Computed values

Q: What does r2SCAN molecular dynamics give for the recoil ejection of HfF from the surface of reconstructed bare m-HfO2 (001), with O swapped for 2 F at 11.4 nm⁻² (20.23 eV recoil along the outward surface normal applied to HfF as a unit, bridging ligands included, 2 Hf-O, 4 Hf-F and 1 F-Hf surface bonds, Hf 1.22 Å beneath the topmost atom, 1.06 nm² supercell, T = 0 K, single MD trajectory, fragment taken as the kicked atoms with any ligands carried along, less any that detached) (remark: may be off, as the trajectory didn't conserve energy well)?
A: The rise of the departing fragment at 131.63 fs is 3.55 Å, the rise of the departing fragment at 159.53 fs is 4.03 Å, the rise of the departing fragment at 192.32 fs is 4.51 Å, the rise of the departing fragment at 231.48 fs is 5.01 Å, the rise of the departing fragment at 271.25 fs is 5.51 Å and the rise of the departing fragment at 310.25 fs is 6.00 Å.

Q: What does RPBE//r2SCAN+rVV10 give for the etch step (*O)SiF2(CH3) + HF(g) + NH3(g) → *OH + NH3(g) + SiF3(CH3)(g) (HF breaking the last Si-O back bond, with NH3 as the proton's relay) on hydroxylated α-cristobalite SiO2(101) (4.9 OH/nm², single silanols) (1.63 nm² slab model) (remark: r2SCAN+rVV10 missed its lab check on barriers; a barrierless path may exist; a higher saddle may lie on the way; the saddle covers only a later part of the step; the saddle covers only part of the step)?
A: The backward barrier from the surface-bound products is 0.41 eV.